First-principles data

B2 VRu (No. 221) by GW (G0W0 from PBE) → theoretical bandgap 0.00 eV [expt.: band gap = 0 eV (CsCl type, a metal, no gap)]
Rh3Pt3Au2Zn4 (No. 139), -0.8% uniaxial strain along [001] by HSE06 hybrid DFT → theoretical bandgap 0.00 eV
SrSnS2 (Pm) by HSE06 hybrid DFT → theoretical bandgap 0.48 eV
rock-salt yttrium(III) nitride (No. 225), +2.4% shear strain between [001] and [110] by rVV10 → theoretical bandgap 0.19 eV [expt.: unstrained YN (Fm-3m): band gap = 1.5 eV]
GeTiO4 (No. 13), on the lattice of GeSiO4 by B1WC → theoretical bandgap 4.14 eV
GaAl6P4As3 (No. 160), +2% biaxial strain in the (11-20) plane, other dimensions held by HSE06 hybrid DFT → theoretical bandgap 1.97 eV
Ca3At2I4 (No. 2) by r2SCAN-L → theoretical bandgap 3.73 eV
Ge3Sn6C (No. 160) by r2SCAN+SOC → theoretical bandgap 0.00 eV
ZrTiMoN3 (No. 44) by HSE06 hybrid DFT → theoretical bandgap 0.00 eV
Sc2RhZn (No. 225) by HSE06 hybrid DFT → theoretical bandgap 0.00 eV
SrGe2Br6 (C2/m) by SCAN → theoretical bandgap 2.71 eV
Ba3Bi4O9 (No. 155) by GW (G0W0 from r2SCAN) → theoretical bandgap 2.24 eV
YCu3Ge (No. 99) by WC → theoretical bandgap 0.00 eV
Ca4Ag3AuSb4 (No. 44) by DFT-LDA → theoretical bandgap 0.00 eV
Ru3Rh (No. 194) by DFT (PBEsol) → theoretical bandgap 0.00 eV
Mg2Pb3S3Se2 (No. 166) by DFT (PBEsol) → theoretical bandgap 0.43 eV